DFT results

bilayer of boron phosphide on MoSSe (Se-Mo-S from the bottom) midway between AbA Ba and AbA Cb stacking, stacking notation starts at the bottom, capitals mark anions, common in-plane lattice imposed on the layers; optB86b-vdW (remark: not checked against measurements; sensitive to the choice of valence shells); energy relative to AbA Ba stacking -5.09 meV per unit cell; interlayer spacing between the facing atomic planes 3.396 Å